Within hybrid DFT (HSE06), AgPPtS$_{2}$ (space group P2$_{1}$/c, #14) is found to have a computed E$_{g}$ of 2.40 eV.

Within DFT (r2SCAN), monoclinic HoCu11Si (space group C2/m, No. 12) is found to have a formation energy from the elements of -0.15 eV atom⁻¹.

Within band alignment in G0W0 (on r²SCAN's bands), the (010) surface of PbMgF4 (space group Cmc21) is found to have an ionisation energy of the most stable surface (G₀W₀) of 10.05 eV and an EA (G0W0, most stable surface) of 1.91 eV.

Within DFT (r2SCAN), TiTaSbO6 (space group Pna21) is found to have a total magnetic moment per atom of 0.00 μB per atom.

Hg$_{8}$Mg$_{7}$Se$_{32}$SrZn$_{16}$ (space group P$\bar{4}$2m, #111) was studied in HSEsol, where its computed band gap with SOC equals 1.73 eV, its calculated density equals 5.63 g/cm3 and its formation energy ΔE$_{cp}$ relative to the most competing phases equals 42 meV/atom.

Within DFT (r2SCAN), the (0001) surface of Al2SiTe (space group P-3m1) is found to have an ionisation energy of 4.08 eV.

NaMn2N3 (space group Cmc21) was studied in DFT (r2SCAN), where its calculated density equals 3.98 g/cm3, its formation energy ΔE$_{cp}$ relative to the most competing phases equals 97 meV/atom, its E$_{coh}$ equals 4.01 eV atom⁻¹ and its D(E$_{F}$) equals 0.26 per eV per atom.

Within DFT (r2SCAN), a neutral Hg vacancy in CuHg2BS4 (space group I-4) is found to have a ΔM$_{tot}$ per vacancy of 0.01 μ_B.

Within r²SCAN+rVV10, MgTi3N4 (space group I4/mmm) is found to have a formation energy from the elements of -1.84 eV atom⁻¹.

HeSc$_{18}$Si$_{54}$ (space group Pm, #6) (treated as non-magnetic) was studied in DFT (r2SCAN), where its volume equals 16.6 Å³ per atom.

Within r²SCAN+rVV10, the (100) facet of AlGaP$_{2}$ (space group P$\bar{4}$m2, #115) is found to have an electron affinity at the semilocal level of 3.92 eV and an ionization potential (semilocal DFT) of 5.74 eV.

orthorhombic La$_{2}$O$_{5}$Ti was studied in r²SCAN for the defects, against the other code's G0W0 band edges, where its p-type doping limit above the G0W0 VBM equals 2.01 eV and its n-type dopability limit E$_{C}$ − E$_{F}$ (E$_{C}$ from one-shot GW) equals 0.49 eV.

Au$_{2}$CaO$_{8}$Sr$_{4}$ (space group I4/mmm, #139) was studied in hybrid DFT (HSE06), where its computed smallest valence-to-conduction band separation at the same k-point equals 2.82 eV and its computed band gap with SOC equals 2.82 eV.

Within r²SCAN+U, BiNi$_{2}$O$_{6}$Pb (space group R3, #146) is found to have a total magnetic moment per atom of 0.08 μB per atom.

Ag$_{2}$Cu$_{2}$O$_{3}$ (space group I4$_{1}$/amd, #141) was studied in DFT (r2SCAN), where its computed smallest valence-to-conduction band separation at the same k-point equals 0.88 eV. Experiment gives Ag2Cu2O3 (I41/amd) an optical gap of 2.2 eV (direct, RF sputtered film).

Al$_{5}$IrSc (space group P4/mmm, #123) was studied in DFT (r2SCAN), where its total magnetic moment per atom equals 0.00 μB per atom.